DFT results

Calculations on spinel LiTi₂O₄ (Fd-3m) with r2SCAN yield a modulus of rigidity of 74 GPa and an E of 189 GPa.

With r2SCAN+U, we obtain for Na₃FeO₃ (P2₁/c) a modulus of rigidity of 33 GPa and an E of 85 GPa.

Calculations on Ti2N2F (I4/mmm) with r2SCAN yield a modulus of rigidity of 122 GPa and an E of 309 GPa.

Calculations on Bi₂NiO₆ (P-31m) with r2SCAN+U yield a modulus of rigidity of 52 GPa and an E of 138 GPa.

Calculations on Cr₃Mn₃Ni₁₆Si₇ (R3m) with r2SCAN yield a modulus of rigidity of 94 GPa and an E of 242 GPa.

Calculations on SrGa3Cr9O19 (P63/mmc) with r2SCAN+U yield a modulus of rigidity of 98 GPa and an E of 252 GPa.

Calculations on Cd₂Si₂AsP₃ (C2) with r2SCAN yield a modulus of rigidity of 40 GPa and an E of 104 GPa.

Calculations on LaRhHg (Cmcm) with r2SCAN yield a modulus of rigidity of 23 GPa and an E of 63.7 GPa.

Calculations on AcNb4O6 (P4/mmm) with r2SCAN yield a modulus of rigidity of 121 GPa and an E of 307 GPa.

Calculations on ZnTiF₆ (R-3) with r2SCAN yield a modulus of rigidity of 28.9 GPa and an E of 58.6 GPa.

Calculations on Ti₂NbC₃ (P-3m1) with r2SCAN yield a modulus of rigidity of 207 GPa and an E of 498 GPa.

Calculations on Zn₂CrN₃ (Cmc2₁) with r2SCAN yield a modulus of rigidity of 67 GPa and an E of 178 GPa.

Calculations on Ca₂RuIrO₆ (C2/m) with r2SCAN yield a modulus of rigidity of 87 GPa and an E of 224 GPa.

Calculations on chalcopyrite LiInTe₂ with r2SCAN+rVV10 yield a modulus of rigidity of 12 GPa and an E of 30 GPa.

With r2SCAN+rVV10, we obtain for orthorhombic SiS₂ a modulus of rigidity of 8 GPa and an E of 21 GPa.

Calculations on CsBeScSe₃ (Cmcm) with r2SCAN yield a modulus of rigidity of 21 GPa and an E of 51 GPa.

With r2SCAN, we obtain for Nb₂Co₃Ga (P6₃/mmc) a modulus of rigidity of 82 GPa and an E of 214 GPa.

Calculations on TcIr (P-6m2) with r2SCAN yield a modulus of rigidity of 210 GPa and an E of 527 GPa.

With r2SCAN, we obtain for wolframite-type MgWO₄ a modulus of rigidity of 67 GPa and an E of 175 GPa.

Calculations on Ca₂PdSi (P2₁/m) with r2SCAN yield a modulus of rigidity of 20 GPa and an E of 52 GPa.

Calculations on Na4P4O12·4H2O (P-1) with r2SCAN+rVV10 yield a modulus of rigidity of 15 GPa and an E of 40 GPa.

Calculations on YPaC₂ (R-3m) with r2SCAN yield a modulus of rigidity of 92 GPa and an E of 231 GPa.

With r2SCAN+U, we obtain for HfV₃O₉ (Ama2) a modulus of rigidity of 12 GPa and an E of 31 GPa.

With r2SCAN, we obtain for Zr2Ni17 (P63/mmc) a modulus of rigidity of 85 GPa and an E of 225 GPa.